Within PBEsol, the titanium iridium palladium nitride Ti<sub>13</sub>Ir<sub>4</sub>Pd<sub>15</sub>N<sub>6</sub> (Pm-3m, cubic) is found to have a volume of 13.0 Å³ per atom.